First-principles data

[r2SCAN meta-GGA] SrInS2Cl [C2/m, no. 12] (remark: without LO-TO splitting): highest zone-center phonon = 310 cm⁻¹